{"compound": "monoclinic SnGeSSe", "space_group": "P21/m", "system": "free-standing 2D crystal, layer count 2", "method": "DFT (LDA)", "ionization potential (IP) [eV]": 4.94}